{"formula": "the aqueous oxidation of the Si-H bond of Si(SiH3)3-H (a cluster model of silicon) by H2O2", "case": "2 further explicit waters, etchant at 1 mol/L, multistep oxidation", "xc": "ωB97M-V/C-PCM//B3LYP-D4", "remark": "this method missed its lab check; the change with temperature is unreliable", "log10 of the reaction rate per bond in 1/s from the Eyring equation at 80 °C with 1 M etchant": -9.9}
{"formula": "non-crystalline In–Ga–Zn oxide with [In]:[Ga]:[Zn] = 2:1:3", "case": "O atom (bonded to 3 In and 1 Zn; 2.87 Å from the defect) at an O vacancy (charge 0; the missing O was bonded to 3 In and 1 Zn; nearest metals In at 1.7 Å, Zn at 1.9 Å, In at 2.5 Å, In at 2.6 Å and In at 3.2 Å)", "xc": "r²SCAN", "remark": "such values missed their lab check; a learned potential made the glass; includes a lasting rearrangement of the glass; the sign means little, as η is near 1", "¹⁷O NMR quadrupolar coupling parameter C_Q [MHz]": -2.41, "asymmetry parameter of the nuclear quadrupole interaction": 0.95}
{"formula": "the reaction RuCl2(CO)3* → RuCl(CO)3* + Cl* on Ru(0001) precovered with 23.6 B per nm²", "case": "1.02 nm² cell", "xc": "optB88-vdW//rev-vdW-DF2", "remark": "the same calculation in rev-vdW-DF2 missed its lab check on clean surfaces' barriers; the surface itself rearranges; the layer has a lower arrangement that the search missed; the saddle has no imaginary mode on a rigid slab; the search may have missed a lower arrangement of the layer; further bonds break past the saddle", "activation energy from the adsorbed reactant [eV]": 0.29}
{"formula": "CH3 on MeCp-covered Rh(211) (MeCp coverage 1.7 nm⁻²)", "case": "surface cell area 1.78 nm²", "xc": "rev-vdW-DF2", "remark": "this method missed its lab check on clean surfaces; the layer has a lower arrangement that the search missed", "binding energy to the surface (negative if bound) [eV]": -2.45}